DFT results

reaction MoOCl3(g) + 3/2 H2(g) → Mo(s) + 1/2 O2(g) + 3 HCl(g) / CCSD(T) with measured sublimation enthalpies / reaction enthalpy at 298 K: 1.83 eV
reaction RuCl2(CO)3(g) + 2/3 SiH3CH3(g) → Ru(s) + 2/3 SiCl3CH3(g) + 3 CO(g) + H2(g) / CCSD(T) with measured sublimation enthalpies / reaction enthalpy at 298 K: -0.83 eV
the reaction Ti(CH3)2Cp2(g) + 4 SiH3Cl(g) → TiSi2(s) + 2 SiCl2(g) + 6 C2H4(g) + 2 H2(g) / ωB97M(2) with measured sublimation enthalpies and rev-vdW-DF2's formation energy of the solid (remark: the same calculation in ωB97M-V missed its lab check) / reaction enthalpy at 298 K: 3.59 eV
reaction RhCl(PF3)2(g) + 2 N2O(g) → Rh(s) + 2 POF3(g) + 1/2 Cl2(g) + 2 N2(g) / CCSD(T) with measured sublimation enthalpies / reaction enthalpy at 298 K: -7.34 eV